Simulation summary

crystal & system & theory & remark & result \\
\hline
Σ19 (532)[-111] symmetric tilt grain boundary in bcc W & - & PBEsol + Landauer transport & the same calculation in r2SCAN missed its lab check & areal resistance 1.11 fΩ m²; mean electron reflectivity 50.5 %; Landauer conductance per unit cross-sectional area 0.4551 ×10¹⁵ S/m² \\
the Al-rich antiphase boundary on (1 1 1) with displacement vector 1/2[1 0 0] in fluorite PtAl2 & - & LAK + Landauer transport & the same calculation in r2SCAN missed its lab check on pure metals' clean boundaries & areal resistance 0.579 fΩ m²; mean electron reflectivity 35.0 %; Landauer conductance per unit cross-sectional area 0.6042 ×10¹⁵ S/m² \\
the asymmetric 73° grain boundary (1 0 -1)/(2 -1 -9) in D023 Al3Zr & - & r2SCAN + Landauer transport & this method missed its lab check on pure metals' clean boundaries; may not be converged & areal resistance 3.16 fΩ m²; mean electron reflectance with the (1 0 -1) grain as the incident side 59.2 %; mean electron reflectance with the (2 -1 -9) grain as the incident side 52.7 %; Landauer conductance per unit cross-sectional area 0.1771 ×10¹⁵ S/m² \\
the asymmetric 50° grain boundary (1 2 -5)/(-1 1 -4) in Os2Al3-type Ru2Al3 & - & LAK + Landauer transport & the same calculation in r2SCAN missed its lab check on pure metals' clean boundaries; a form of nearly equal energy has another resistance; may not be converged & areal resistance 3.17 fΩ m²; mean electron reflectance with the (1 2 -5) grain as the incident side 60.2 %; mean electron reflectance with the (-1 1 -4) grain as the incident side 59.2 %; Landauer conductance per unit cross-sectional area 0.1883 ×10¹⁵ S/m² \\
fcc-Cu(001)/F/fcc-Cu(001) with an interfacial F areal density of 7 nm⁻² & stacking from bottom to top, close-packed rows parallel & LAK + Landauer transport & the same calculation in r2SCAN missed its lab check on sharp joins of pure metals; an idealized interface & areal resistance 0.698 fΩ m²; mean electron reflectivity 43.6 %; Landauer conductance per unit cross-sectional area 0.6249 ×10¹⁵ S/m² \\
the (211) twin boundary in C11b WSi2 & - & r2SCAN + Landauer transport & this method missed its lab check on pure metals' clean boundaries; sensitive to the cell, as the crystal has few channels & areal resistance 10.7 fΩ m²; mean electron reflectivity 59.5 %; Landauer conductance per unit cross-sectional area 0.05539 ×10¹⁵ S/m² \\
Σ13 (320)[001] symmetric tilt grain boundary in CsCl-type RuAl & - & LDA + Landauer transport & the same calculation in r2SCAN missed its lab check on pure metals' clean boundaries; may depend on the cell's size; its magnetic state is unsure & areal resistance 1.02 fΩ m²; mean electron reflectivity 58.1 %; Landauer conductance per unit cross-sectional area 0.5692 ×10¹⁵ S/m² \\
hcp Ru(0001) / L12 Ni3Si(111) junction & sequence from the lowest layer up, 13:4 near-coincidence of surface cells, strains within 0.2%, 14° rotation between one crystal's close-packed rows and the next's & LAK + Landauer transport & the same calculation in r2SCAN missed its lab check on sharp joins of pure metals; an idealized interface & areal resistance 3.02 fΩ m²; average reflection probability R for electrons incident from the lower Ru side 87.4 %; mean electron reflection probability for incidence from the upper Ni3Si 40.3 %; Landauer conductance per unit cross-sectional area 0.2114 ×10¹⁵ S/m² \\
hcp Os (22-41)[1-100] symmetric tilt boundary & - & PBEsol+SOC + Landauer transport & the same calculation in r2SCAN missed its lab check & areal resistance 0.768 fΩ m²; mean electron reflectivity 46.9 %; Landauer conductance per unit cross-sectional area 0.6102 ×10¹⁵ S/m² \\
Σ35 (513)[11-2] symmetric tilt grain boundary in rock-salt TiC & - & r2SCAN + Landauer transport & this method missed its lab check on pure metals' clean boundaries & areal resistance 9.56 fΩ m²; mean electron reflectivity 75.5 %; Landauer conductance per unit cross-sectional area 0.07901 ×10¹⁵ S/m² \\
hcp Ru (1 1 -2 11)[1-100] symmetric tilt boundary & - & PBEsol + Landauer transport & the same calculation in r2SCAN missed its lab check & areal resistance 0.695 fΩ m²; mean electron reflectivity 54.5 %; Landauer conductance per unit cross-sectional area 0.7844 ×10¹⁵ S/m² \\
melt-quenched TaN film of about 5 Å thickness between two fcc Cu(111) crystals & lowest total energy of 3 small trial structures, bottom layer first, close-packed directions parallel, both leads aligned with one another & r2SCAN + Landauer transport & this method missed its lab check on sharp joins of pure metals; a learned potential made the glass; the film has reacted with the leads & areal resistance 2.07 fΩ m²; mean electron reflectivity 69.8 %; Landauer conductance per unit cross-sectional area 0.3372 ×10¹⁵ S/m² \\